Computed values

- InGaO3 in R-3, (0001) surface, 9.4 Å film: GGA-PBEsol conduction band minimum below the vacuum level 4.57 eV
- orthorhombic Nb2WCN2 in Amm2, neutral nitrogen vacancy (V_N) (next to 2 Nb and 4 W), 30-atom cell, chemical potentials of the pure elements: MACE-MPA-0 (machine-learned potential) defect formation enthalpy ΔH_f 2.10 eV